Calculated properties

substrate-free ZrO2 film with a thickness of 6 cation layers, cut parallel to the (010) plane of the polar Pca21 crystal, polar axis c, with 1 H2O taken up on each face per 27 Å² cell by HSE06 on r²SCAN+rVV10 geometries (remark: the same calculation in r2SCAN+rVV10 missed its lab check; the bare film is only metastable) → adsorption energy per H2O relative to the bare film (negative if favorable) -1.665 eV